When F in a subsurface interstitial site below the mixed Si–Ti terminated (131) face of C54-phase TiSi₂ (axes a < b < c, 1.4 F atoms/nm², most stable site up to 2.15 Å deep) is calculated with BEEF-vdW on rescaled rev-vdW-DF2 geometries (remark: the same calculation in rev-vdW-DF2 missed its lab check on pure metals; a host atom moved far off its site; metastable, as a structure with a displaced host atom lies lower), the absorption energy (F taken from gaseous HF minus ½ H2, negative if exothermic) is 1.19 eV and the energy relative to F on the surface is 3.21 eV.
When subsurface P_i in NbSi₂(101̄2) (Si termination) (1.0 P atoms/nm², most stable site up to 2.15 Å deep) is calculated with r2SCAN+rVV10 on rescaled rev-vdW-DF2 geometries (remark: the same calculation in rev-vdW-DF2 missed its lab check on pure metals; a host atom moved far off its site; metastable, as a structure with a displaced host atom lies over 1 eV lower), the absorption energy (P taken from gaseous PH3 minus 3/2 H2, negative if exothermic) is 2.39 eV and the energy relative to P on the surface is 3.81 eV.
We ran rev-vdW-DF2 on subsurface interstitial S under the stepped Ir(211) surface (1.4 S atoms/nm², most stable site up to 2.15 Å deep) (remark: this method missed its lab check on pure metals; a host atom moved far off its site) and found that its absorption energy (S taken from gaseous H2S minus H2, negative if exothermic) is 1.52 eV and its energy relative to S on the surface is 4.07 eV.
We ran RPBE on rescaled rev-vdW-DF2 geometries on an interstitial sulfur impurity just beneath the (110) face of niobium (1.6 S atoms/nm², most stable site 2.15 to 4.3 Å deep) (remark: the same calculation in rev-vdW-DF2 missed its lab check on pure metals) and found that its absorption energy (S taken from gaseous H2S minus H2, negative if exothermic) is -0.11 eV and its energy relative to S on the surface is 2.80 eV.